r2SCAN+rVV10 predicts that the band of the umbrella of CH3 bonded to N (mixed with the antisymmetric deformation of CH3 bonded to N; 7 modes per cell) at the reacting site after the step Hf(NMe2)4 → Hf(NMe2)3* + NMe2* on Ru(0001) covered by a quarter monolayer of hcp-hollow O in a (2×2) structure (1.0 nm² supercell) (remark: such values missed their lab check in r2SCAN+rVV10; the product may have lower forms) has a harmonic frequency ω of the band's lowest-frequency mode of 1409 1/cm and a highest harmonic normal-mode frequency within the band of 1439 1/cm.
optB88-vdW//rev-vdW-DF2 gives the reaction Co(tmeda)Cl2* → CoCl2* + tmeda* on Si-terminated CoSi2(111) precovered with 6.1 I per nm² (1.49 nm² cell, tmeda: tetramethylethylenediamine) (remark: the same calculation in rev-vdW-DF2 missed its lab check on clean surfaces' barriers; the layer rearranges into a higher form than its reference, and a lower one may exist; the search may have missed a lower arrangement of the layer; getting through the layer probably has a higher barrier) an Ea,app (from the gas-phase reactant) of 0.02 eV.
RPBE on rescaled rev-vdW-DF2 geometries predicts that Pd substituting for one Nb atom in the first layer of the Nb(110) surface (remark: the same calculation in rev-vdW-DF2 missed its lab check on pure metals) has a Pd-for-Nb substitution energy vs. solid palladium and niobium of -1.10 eV and a segregation energy relative to the equivalent site 4.6 Å below the surface (negative if this site is favored) of -0.28 eV.
harmonic transition-state theory on optB88-vdW//rev-vdW-DF2 gives the splitting of surface-bound HI into hydrogen and iodine adatoms on the (111) face of rhodium already carrying 9.9 CO per square nanometer (1.01 nm² surface supercell) (remark: the same calculation in rev-vdW-DF2 missed its lab check on clean surfaces' barriers) a log10 of the site-normalized backward rate constant in s⁻¹ at unit coverages, 300 °C of -0.1.
PBEsol on HSE06 geometries predicts that a fluorine dopant on an oxygen site neighboring a phosphorus dopant on a silicon site (FO–PSi) in hafnon (HfSiO4) (charge -1, spin 1/2, about C1 symmetry, nucleus: P with 3 O at 1.66 to 1.78 Å and 1 Si at 2.45 Å, part of the defect and with the most spin) (remark: this charge is never the stable one) has a net spin within the atom's Voronoi cell of 0.463 electrons.
PBE0-D3(BJ)//ωB97X-D3(BJ) predicts that the gas-phase dissociation AsH(NEt2)2 → As(NEt2)2 + H (remark: not checked against measurements) has a dissociation energy at 0 K of 2.71 eV.
HSE06 ΔSCF on r2SCAN+rVV10 geometries predicts that a C atom (bonded to H, C and N; one of 2 alike) of intact adsorbed 1,3-dimethylimidazol-2-ylidene on hydroxylated anatase TiO2(001) at a terminal OH coverage of 4.7 nm⁻² (surface concentration Γ = 0.78 nm⁻²) (remark: not checked against measurements; the real surface's full reconstruction is left out; at best metastable, as a reacted form is lower) has a core-level C 1s binding-energy shift (relative to C bonded to H, C and N in gaseous IMe) of 0.56 eV.
DFT (r2SCAN) gives the recoil ejection of H from the surface of AlN(10-10):NH2,H (NH2 on each top Al, H on each top N) (H knocked outward at 0° to the surface normal, no atom higher, 1 H-N bond to the substrate, 0.93 nm² supercell at 0 K) an initial length of the H–N bond to the surface of 1.01 Å, a Bader charge on the kicked H atom before the kick of 0.40 e and an avg. Bader charge (bonded N neighbors, pre-kick) of -1.62 e.
transition-state theory on ωB97M-V//r2SCAN+rVV10 gives the ligand transfer O* + WOF4 → O-WOF3* + F*, which hands F to a top Mo atom (originally bonded to 6 O) on clean α-MoO3(010) surface (surface unit cell of 1.29 nm²) (remark: not checked against measurements; a higher saddle may lie on the way; a lower path may exist; the slab may be too thin) a common logarithm of the reaction frequency per free site in s⁻¹ at 150 °C, gas supplied at 1 Torr of -8.2, a common logarithm of the reaction frequency per free site in s⁻¹ at 250 °C, gas supplied at 1 Torr of -6.6, a common logarithm of the reaction frequency per free site in s⁻¹ at 350 °C, gas supplied at 1 Torr of -5.5, a log10(k/s⁻¹) from the adsorbed state at 150 °C of -2.9, a log10(k/s⁻¹) from the adsorbed state at 250 °C of 0.0 and a log10(k/s⁻¹) from the adsorbed state at 350 °C of 1.9.
harmonic transition-state theory on rev-vdW-DF2 predicts that Ir(CH2CHCH2)3* → Ir(CH2CHCH2)2(CH2CCH2)* + H* on Ir(211) precovered with 7.7 CO/nm² (1.82 nm² surface supercell) (remark: this method missed its lab check on clean surfaces' barriers; any barrier to entering the layer is left out; may be too fast, as any rise to the separated fragments isn't counted) has a log10 γ (reaction probability per gas-phase collision with the surface, no blocking by the layer, 300 °C) of 0.0.
DFT (r2SCAN) predicts that N on B's site next to O on N's site in h-BN (space group P63/mmc) (at the measured lattice, charge +1) has a Bader charge of one N atom 1.1 Å from the defect center of 0.05 e, an average Bader charge of 2 B atoms 1.9 Å from the defect center of 2.27 e, an average Bader charge of 2 N atoms 2.0 Å from the defect center of -1.22 e, an average Bader charge of 2 N atoms 2.5 Å from the defect center of -2.20 e, a Bader charge of one B atom 2.5 Å from the defect center of 2.21 e and a Bader charge of one B atom 2.6 Å from the defect center of 2.21 e.
r2SCAN+rVV10 gives the etch step (*Ge)2(*GeH)GeCl + Cl(g) → (*Ge)2GeCl2 + *GeH• (Cl• breaking the Ge-Ge dimer bond) on Ge(100)-(2×1), with one H on each dimer atom (1.28 nm² cell) (remark: its electronic state is in doubt; the etchant has already bound at the start; the saddle may be that of another motion) a ΔZPE from the path's initial state to the transition state of -0.01 eV.
r2SCAN-D4//ωB97X-D3(BJ) predicts that the gas-phase abstraction Co(acac)2 + OH → Co(CH3C(O)CHC(CH2)O)(acac) + H2O (acac: acetylacetonate) (remark: the same calculation in ωB97M-V missed its lab check on transition metals' reaction enthalpies) has a ΔH_rxn at 298 K of -111.3 kJ mol⁻¹.
r2SCAN+rVV10 predicts that a surface Pt atom (bonded to H and 9 Pt, and to Si of the adsorbate; 0.1 Å above the adsorbate-free surface's top heavy atom; one of 3 alike) beside reacted Si2H6 (split into 2 × SiH (on Pt) and 4 × H (on Pt)) on pristine platinum (111) substrate (surface concentration Γ = 0.94 nm⁻²) (remark: other products may be lower) has a bond distance R(Pt–H) of 1.84 Å, a lower end of the Pt–Pt bond-length range of 2.74 Å, a max. Pt-Pt bond distance of 2.88 Å and a length of the Pt-Si bond to the adsorbed species of 2.27 Å.
ωB97X-D3(BJ) predicts that the transition state of the gas-phase ligand exchange Mo((CH3)3CN)2Cl2 + SiH3N(CH3)2 → Mo((CH3)3CN)2(N(CH3)2)Cl + SiH3Cl (singlet reaction channel) has an imaginary frequency magnitude of 18 1/cm and a sum of Hirshfeld charges on the atoms of the first reactant of 0.02 e.
hybrid DFT (HSE06) gives a palladium dopant on a zinc site (PdZn) in O1 Zn1 (most favourable atomic arrangement for each defect charge) (remark: not checked against measurements) a thermodynamic transition level ε(0/-1) relative to the valence band maximum at a hydrostatic volumetric strain of -1.5% of 2.458 eV, a thermodynamic transition level ε(0/-1) relative to the valence band maximum at a hydrostatic volumetric strain of +1.5% of 2.441 eV, a thermodynamic transition level ε(0/-1) relative to the valence band maximum under -2% biaxial strain in the (001) plane of 2.447 eV, a thermodynamic transition level ε(0/-1) relative to the valence band maximum under +2% biaxial strain in the (001) plane of 2.441 eV, a thermodynamic transition level (0/-1) relative to the valence band maximum, uniaxial stress along [100] giving -1% strain, energetically preferred orientation of 2.440 eV and a thermodynamic transition level (0/-1) relative to the valence band maximum, uniaxial stress along [100] giving +1% strain, energetically preferred orientation of 2.442 eV.
LAK on r2SCAN geometries predicts that a Ga atom (bonded to 4 O and 1 H; to 4 O without the defect; 1.74 Å from the defect) at an O vacancy with two H 2.7 and 4.2 Å away (charge +2; as one H on metal and a hydroxyl; the missing O was bonded to 3 Ga; the metals nearest to the vacant site are Ga at 2.0 Å, Ga at 2.1 Å, Ga at 2.4 Å, Ga at 2.8 Å and Ga at 3.4 Å) in amorphous gallium zinc oxide with an atomic Ga:Zn ratio of 5:1 (remark: such values missed their lab check; a learned potential made the glass; the sign means little, as η is near 1) has a ⁷¹Ga quadrupolar coupling constant C_Q of -17.6 MHz.
G0W0@ωB97X-D3(BJ)//ωB97X-D3(BJ) predicts that gaseous Os(OH)2 (name: dihydroxoosmium) (remark: not checked against measurements; a ground state's spin is unsure) has a binding energy of occupied level 13, counted from the highest, with levels of like energy grouped of 18.8 eV, a binding energy of occupied level 14, counted from the highest, with levels of like energy grouped of 31.0 eV and a binding energy of occupied level 15, counted from the highest, with levels of like energy grouped of 31.5 eV.
LAK on r2SCAN geometries predicts that cadmium-doped InAlP2 (P-4m2) containing 3.4×10²⁰ cm⁻³ of substitutional Cd_Al (3.12% of that sublattice) (ordered alloy supercell, periodic charge-neutral doping, pristine r2SCAN lattice constants, SOC not included) (remark: not checked against measurements) has an energy of the conduction valley at 0.21 along Γ→Z above the CBM, undoped host of 0.137 eV, a change upon doping in the energy offset from the CBM of the conduction valley at fractional position 0.21 on the path from Γ to Z of -0.008 eV, an undoped-host energy of the conduction-band valley at R measured from the conduction band minimum of 0.323 eV and a shift on doping of the R conduction valley relative to the conduction band minimum of -0.015 eV.
ωB97X-D3(BJ) predicts that gaseous Ir(SiHCl2)(CO)3 has a dipole moment of 3.42 D.
r2SCAN on r2SCAN+rVV10 geometries gives the reaction Si-O + CH3OH → Si-OCH3 + H-O of one molecule with one Si-O bond in a-SiOC (9 at.% C, H-free, Si42C10O64 supercell) (one site chosen for a low-lying TS, d(Si–O) = 1.67 Å, ∠Si–O–Si = 158°, 4 O on the attacked Si, 2 Si on the leaving O) (remark: barely checked against measurements; the glass is a bond-switching model; other bonds change too; probably about 0.2 eV too low, to judge by coupled cluster on molecules; includes the molecule's move from another atom, where it may react more easily) a reaction barrier measured from the molecule's most stable state beside the bond of 0.62 eV.
hybrid DFT (HSE06) gives an adatom of Cl on free-standing monolayer GeSe (puckered) an equilibrium charge state at midgap of -1 e, a largest stable q (signed) of 1 e and a lowest stable charge state of -1 e.
r2SCAN ΔSCF on r2SCAN+rVV10 geometries predicts that a C atom (bonded to 3 H and Zn, and to Mo of the surface) of intact adsorbed ZnMe2 on pristine molybdenum (110) substrate (surface concentration Γ = 0.89 nm⁻²) (remark: its lab check passed, but had no case like this; at best metastable, as a reacted form is lower) has an EB(C 1s) (EF = 0, calibrated to one experimental line) of 283.25 eV.
DFT (r2SCAN) gives argon trapped by the scandium vacancy in Al1 Sc1 (space group Pm-3m) (Ar adjacent to 8 Al and 6 Sc) (remark: not checked against measurements) a binding energy of interstitial argon to the vacancy excluding ZPE (positive for attraction) of 3.74 eV and a vacancy trapping energy of interstitial argon with zero-point correction (positive when trapping is favorable) of 3.76 eV.
G0W0 from r2SCAN + r2SCAN relaxation energies predicts that a platinum dopant on an indium site (PtIn) in Al7 In1 N8 (space group Cm) (alloy with an ordered atomic arrangement) (remark: spin-orbit coupling matters here, and is left out; less sure for a partly filled d or f shell; an unsure finite-size correction; the host's gap may be too narrow; not converged with the cell's size; not checked against measurements) has a transition level ε(2−/3−) measured from the VBM of 4.38 eV.
r2SCAN+rVV10 gives the reaction HBr(g) → Br(surface) + 1/2 H2(g) on W(110) slab, initially bare, with Br surface coverage of 4.7 atoms per square nanometre (surface unit cell of 0.85 nm²) (remark: this method missed its lab check) a cumulative average reaction energy up to this coverage, starting from zero of -2.36 eV.
r2SCAN+rVV10 gives one Se atom on free-standing graphene with a divacancy (at the transition state for passing through) (remark: bonds of the sheet break open) a guest–midplane distance of 0.01 Å, a net atomic charge of Se from Bader analysis of 0.84 e, a Se magnetic moment integrated in the PAW sphere of 0.00 μB, a minimum interatomic distance d_min between guest selenium and the sheet's carbon of 1.93 Å, a largest atomic shift in the 2D host lattice of 0.50 Å and a deformation energy E_def of the sheet of 3.00 eV.
DD-r2SCAN predicts that La on Hf's site next to S on O's site in monoclinic HfO2 (space group P21/c) (in its lowest form at each charge) (remark: not checked against measurements) has a transition level ε(+/−) measured from the VBM of 2.69 eV, a pressure coefficient of the energy separation from the VBM up to the (+1/-1) level of -8 meV/GPa and a pressure coefficient of EC − ε(+1/-1) of 16 meV/GPa.
DFT (r2SCAN) predicts that an In atom (bonded to 6 O; 3.98 Å from the defect) at an O vacancy holding one H (charge -1; as H on metal; the missing O was bonded to 4 In; nearest metals In at 2.1 Å, In at 2.2 Å, In at 2.3 Å, In at 2.4 Å and Ga at 2.7 Å) in amorphous indium gallium oxide with an atomic In:Ga ratio of 2:1 (remark: not checked against measurements; a learned potential made the glass; it may ionize in a larger cell; metals trap two of the electrons, and in HSE06 such forms are almost never as stable as charge +1; without the cell's charged background, about 0.2 eV higher per unit of positive charge; with the core hole its sign may differ) has an initial-state chemical shift of the In 1s binding energy from its mean in the defect-free film of -0.14 eV and an In 1s binding energy shift without final-state effects, relative to the same atom in the absence of the defect of -0.07 eV.
hybrid DFT (HSE06) predicts that a hafnium dopant on a silicon site neighboring a nitrogen dopant on an oxygen site (HfSi–NO) in alpha-quartz SiO2 (space group P3221) (charge +2, spin 1/2, about C1 symmetry, nucleus: N with 1 O at 1.32 Å, 1 Si at 1.80 Å and 1 Hf at 2.15 Å, part of the defect and with the most spin) has an integrated p spin density inside the atomic PAW sphere of 0.396 electrons.
r2SCAN+rVV10 gives a short-circuited metal-insulator-metal stack (metal: Al(111), insulator: wurtzite Al0.67Sc0.33N(0001)) (8 cation planes thick, ordered alloy with zigzag chains of the rarer cation, fcc Al strained to fit the film, abrupt single-domain model, polarized from bottom to top, with one N vacancy in the layer of cation plane 4 from the bottom, one per 55 Å², neutral cell, planes counted from the interface that the polarization points away from) (remark: not checked against measurements; an electrode reconstructed) an average Bader charge of the cations in cation plane 7 of 2.22 e and an average Bader charge of the cations in cation plane 8 of 2.03 e.
optB88-vdW//rev-vdW-DF2 predicts that the reaction Hf(N(CH3)2)CpN* → Hf(N(CH3)2)(Cp)* + N* on Hf/N-terminated HfN(100) (remark: this method puts whole depositions too far uphill) has an energy of reaction with all species adsorbed separately of 2.22 eV.